Simulation summary

crystal & theory & remark & result \\
\hline
4H-SiC/Si0.6Al0.4O0.4N0.93 interface & dielectric-dependent PBE0 & a learned potential made the glass & calculated energy gap of the insulator 5.060 eV \\
tetragonal Zr3GeO8(101)/hexagonal WC(11-20) & r2SCAN+rVV10 & this method missed its lab check & out-of-plane static dielectric constant of the film 26.4 \\
fluorite-type NiSi2(110)/cubic NiMnSb(100) & r2SCAN+rVV10 & - & separation work 2.80 J/m^2; d_min (film–substrate) 2.13 Å; interfacial contact potential 0.84 eV \\
In(101)/Ni2Si(101) interface & r2SCAN+rVV10 & - & ideal work of separation (W_sep) 2.13 J/m^2; work of adhesion (lesser of the work of separation and twice the metal surface energy) 1.03 J/m^2; contact angle (CA) 0 deg; interface spacing 1.93 Å \\